With r2SCAN, we obtain for Si3Ge:N (P-4m2, [N] = 3.8×10²⁰ cm⁻³, 1.04% of Si sites) (ordered alloy, periodic neutral dopants, site beside 4 Si, r2SCAN lattice of the undoped material, site symmetry m, SOC not included) (remark: not checked against measurements; another form is close in energy, and other methods may prefer it; other states lie between the host-like edges) a theoretical doped-minus-undoped band gap difference using the host-like band edges of 0.020 eV.
With TASK on r²SCAN+rVV10 geometries, we obtain for 2H-WS2 (P63/mmc) with Se on 6.25% of the S sites (2.3×10²¹ cm⁻³) (bulk layered crystal, periodic array of neutral dopants, at the undoped r2SCAN+rVV10 lattice, no spin-orbit coupling) (remark: the same calculation in HSE06 missed its lab check) a theoretical doped-minus-undoped band gap difference using the host-like band edges of -0.030 eV.
Calculations on Se-substituted AlP (F-43m, P-site dopant fraction 6.25%, dopant concentration 1.5×10²¹ cm⁻³) (non-SOC calculation, ordered array of neutral impurities, host at its undoped r2SCAN lattice constants) with TASK on r²SCAN geometries (remark: the same calculation in HSE06 missed its lab check) yield a theoretical doped-minus-undoped band gap difference using the host-like band edges of -0.009 eV.
With TASK on r²SCAN geometries, we obtain for MgZnO2 in space group Pmc2₁ doped to 1.3×10²¹ cm⁻³ with Cl on the O sublattice (3.12% of sites) (ordered alloy, periodic array of neutral dopants, site beside 2 Mg and 2 Zn, at the undoped r2SCAN lattice, site symmetry m, no spin-orbit coupling) (remark: the same calculation in HSE06 missed its lab check; another form is close in energy, and other methods may prefer it) a theoretical doped-minus-undoped band gap difference using the host-like band edges of -0.014 eV.
Calculations on heavily doped AlAs (F-43m) with 3.12% substitution of Al by Si ([Si] = 6.8×10²⁰ cm⁻³) (non-SOC calculation, ordered array of neutral impurities, host at its undoped r2SCAN lattice constants) with HSE06 on r²SCAN geometries (remark: this method missed its lab check) yield a theoretical doped-minus-undoped band gap difference using the host-like band edges of -0.033 eV.
Calculations on lead-doped 4H-SiC (P6_3mc) containing 1.3×10²¹ cm⁻³ of substitutional Pb_C (2.78% of that sublattice) (ordered array of neutral impurities on hexagonal (h) sites, 4 nearest-neighbor Si, pure host's r2SCAN lattice, local symmetry 3m, spin-orbit coupling neglected) with LAK on r²SCAN geometries (remark: the same calculation in HSE06 missed its lab check; another form is close in energy, and other methods may prefer it; other states lie between the host-like edges) yield a theoretical doped-minus-undoped band gap difference using the host-like band edges of 0.096 eV.
Calculations on heavily carbon-doped AlN (P63mc, 2.78% of the aluminum replaced, 1.3×10²¹ dopant atoms/cm³) (neutral dopant array, unrelaxed cell (undoped r2SCAN lattice), site symmetry m, SOC off) with r2SCAN (remark: not checked against measurements; other states lie between the host-like edges) yield a theoretical doped-minus-undoped band gap difference using the host-like band edges of -0.277 eV.
With HSE06 on r²SCAN geometries, we obtain for Zn2SnO4 (P4122) with 6.25% of the Zn sites occupied by Mo (1.5×10²¹ cm⁻³) (periodic supercell, dopant charge state q = 0, site next to 6 O, undoped r2SCAN cell parameters, SOC not included) (remark: this method missed its lab check) a theoretical doped-minus-undoped band gap difference using the host-like band edges of -0.061 eV.
With TASK on r²SCAN geometries, we obtain for heavily doped GaP (F-43m) with 1.56% substitution of P by Ge ([Ge] = 3.9×10²⁰ cm⁻³) (non-SOC calculation, ordered array of neutral impurities, host at its undoped r2SCAN lattice constants) (remark: the same calculation in HSE06 missed its lab check) a theoretical doped-minus-undoped band gap difference using the host-like band edges of -0.139 eV.